First-principles data

* Sr3BAsO3 (P63/mmc, no. 194): TPSS (remark: doubtful: it includes the strain energy of another functional's geometry) formation energy -2.42 eV/atom
* YRuIrSi2 (I-4m2, no. 119): optB88-vdW (remark: doubtful: it includes the strain energy of another functional's geometry) formation energy -1.00 eV/atom